Computed values

adsorbed C2H6 on the Si-terminated (011) facet of IrSi (axes chosen so that b < a < c) | detailed balance with unit sticking on optB88-vdW//rev-vdW-DF2 (remark: the same calculation in rev-vdW-DF2 missed its lab check on binding energies) | common logarithm of the desorption rate coefficient k_des in s⁻¹ at 200 °C: 11.0 | common logarithm of the desorption rate coefficient k_des in s⁻¹ at 300 °C: 11.4 | common logarithm of the desorption rate coefficient k_des in s⁻¹ at 400 °C: 11.6
InGaZnO4 in the amorphous state, Ga atom (neighbours O at 1.90, 1.90, 1.91 and 1.96 Å; H at 1.90 Å; nearest metal Ga at 3.10 Å; 1.9 Å from the defect) at an O vacancy holding one H (charge +1; as H on metal; the missing O was bonded to 1 In and 2 Ga; nearest metals Ga at 1.9 Å, Ga at 2.1 Å, In at 2.3 Å, Zn at 2.8 Å and Zn at 3.1 Å) | LAK on r2SCAN geometries (remark: such values missed their lab check; a learned potential made the glass; includes a lasting rearrangement of the glass) | NQCC C_Q for Ga-71: 11.9 MHz | quadrupole asymmetry parameter η: 0.58
amorphous In-Zn oxide (In:Zn = 1:2), O atom (bonded to 3 In and 1 Zn; 3.39 Å from the defect) at an O vacancy holding two H (charge 0; as two H on metals; the missing O was bonded to 4 In; nearest metals In at 2.3 Å, In at 2.6 Å, In at 2.6 Å, In at 2.8 Å and Zn at 3.0 Å) | LAK on r2SCAN geometries (remark: such values missed their lab check; a learned potential made the glass) | ¹⁷O quadrupole coupling C_Q (eQV_zz/h): 2.12 MHz
wurtzite GaN in P63mc, vacancy of Ga next to a vacancy of N, in its lowest form at each charge | HSE06 (remark: its two charges lie on unlike sites or axes; not checked against measurements) | (-1/-2) defect level above the top of the valence band: 1.83 eV | shift per unit pressure of the (-1/-2) defect level measured from the valence band edge, ET − EV: -1 meV/GPa | pressure derivative of the (-1/-2) level depth below the conduction-band minimum: 39 meV/GPa
Ga2O3 in the amorphous state, Ga atom (bonded to 4 O at 1.77 to 2.00 Å), melt-quench model no. 1, without defects | HSE06 on r2SCAN geometries (remark: such values missed their lab check; a learned potential made the glass; the sign means little, as η is near 1) | NQCC C_Q for Ga-71: 31.3 MHz
Co at the Σ5 (310)[001] symmetric tilt grain boundary in fcc Rh, taking the place of rhodium atoms, 1.09 solute atoms per square nanometre | PBEsol | magnetic moment at the Co solute site: 1.60 μB
CCHCC* dissociation into CHC* and C2* on W(110) | harmonic transition-state theory on rev-vdW-DF2 (remark: this method missed its lab check on barriers) | base-10 logarithm of the forward reaction rate constant in s⁻¹ at 200 °C: 10.4 | base-10 logarithm of the forward reaction rate constant in s⁻¹ at 300 °C: 10.8 | base-10 logarithm of the forward reaction rate constant in s⁻¹ at 400 °C: 11.1 | log10 of the reverse rate constant in s⁻¹ at 300 °C, per site at unit coverages: -0.7
nitrogen substituting for oxygen in amorphous gallium zinc oxide with Ga:Zn = 2:1, at an O site with original Ga–O bond lengths of 1.86, 1.92 and 2.02 Å, EF at the CBM, referenced to ½N2 and ½O2 | r2SCAN (remark: a learned potential made the glass; not checked against measurements, and a related check on crystals missed; one site in one model) | formation energy of the defect in the -1 charge state: 3.45 eV
t-BaTiO3(001) (space group P4mm) between Ni-terminated NiAl(001) electrodes in short circuit, 16 cation planes thick, ending in TiO2 below and BaO above, CsCl-type NiAl strained to fit the film, abrupt single-domain model, polarized toward the top interface, reached by spontaneous reversal from the opposite polarity | PBEsol with a finer k-mesh on r2SCAN+rVV10 geometries (remark: the same calculation in HSE06 missed its lab check; a band edge is near the Fermi level in r2SCAN+rVV10, so carriers may spill into the film) | electron barrier Φe at the interface with negative bound polarization charge: 0.17 eV | n-type Schottky barrier with polarisation pointing towards the interface: 0.14 eV | hole barrier height for polarization directed away from the interface: 1.65 eV | Schottky barrier for holes ΦBp (P toward the contact): 1.68 eV
amorphous TiO2 with 4.1 OH per nm², Hf(NO3)4 adsorbed, 1.46 nm² cell | transition-state theory on rev-vdW-DF2//r2SCAN+rVV10 (remark: not checked against measurements; one patch of a glass that a learned potential made) | Arrhenius activation energy of molecular desorption at 250 °C: 1.30 eV | log10 of the first-order rate constant for molecular desorption in s⁻¹ at 150 °C: 4.5 | log10 of the first-order rate constant for molecular desorption in s⁻¹ at 250 °C: 7.5 | log10 of the first-order rate constant for molecular desorption in s⁻¹ at 350 °C: 9.5 | log10 of the first-order rate constant for molecular desorption in s⁻¹ at 450 °C: 10.9
tetragonal (P42/nmc) ZrO2 with Gd on 6.25% of the cation sites, Ga on 6.25% of the cation sites and compensating vacancies on 3.12% of the O sites, stress-free, one quasi-random Zr28Gd2Ga2O62 cell | PBEsol (remark: the same calculation in r2SCAN+rVV10 missed its lab check) | mean static relative permittivity at constant strain: 33.3 | lowest eigenvalue of the clamped static dielectric tensor: 29.4 | median principal value of the static relative permittivity tensor, constant strain: 31.1 | highest principal static relative permittivity at constant strain: 39.3
gas-phase ligand exchange Rh(CH2CHCHCH2)Cp + Al(CH3)3 → Rh(CH2CHCHCH2)(CH3) + Al(CH3)2Cp | PBE0-D3(BJ)//ωB97X-D3(BJ) (remark: not checked against measurements) | TS enthalpy at 298 K relative to separated reactants (singlet pathway, step 1 of 2): 57.4 kJ mol⁻¹
orthorhombic antipolar Hf0.5Zr0.5O2 (space group No. 61, Pbca) containing gallium on 6.25% of its cation sites and charge-balancing oxygen vacancies on 1.56% of its O sites, polar-phase (111) in-plane lattice, ε∥ = -1%, this phase in its lowest-energy epitaxial orientation, single quasirandom Hf15Zr15Ga2O63 supercell | r2SCAN (remark: not checked against measurements) | smallest pseudocubic lattice constant: 5.001 angstrom | second-longest pseudocubic lattice parameter: 5.057 angstrom | long-axis lattice parameter of the pseudocubic cell: 5.218 angstrom
a vacancy of W in free-standing monolayer WS2 (2H) under 2% biaxial compression | r2SCAN+rVV10 + spin-orbit coupling (remark: such values missed their lab check) | (-1/-2) defect level above the top of the valence band: 1.99 eV | (-1/-2) defect level below the bottom of the conduction band: -0.23 eV | vacuum-referenced (-1/-2) charge transition level: -3.66 eV
Au on Ta's site in amorphous Ta50N32O18, mean over sites | r2SCAN (remark: not checked against measurements; a learned potential made the glass; only 2 sites gave a value; sites were chosen for an easy hop of the host's atom) | migration energy for exchange with a neighbouring Ta vacancy: 2.09 eV
a free-standing (100) film of 12 cation layers cut from polar orthorhombic (Pca21) Hf0.5Zr0.5O2, polar axis c, Hf and Zr in alternate planes, bare | PBEsol on r2SCAN+rVV10 geometries (remark: not checked against measurements) | specific surface energy (mean of both faces): 1.6 J/m2 | ΔE vs. bulk monoclinic (P21/c): 260.9 meV per cation | parent-crystal ΔE vs. bulk monoclinic (P21/c): 55.2 meV per cation | vacuum level difference between the polar faces (positive minus negative): -0.42 eV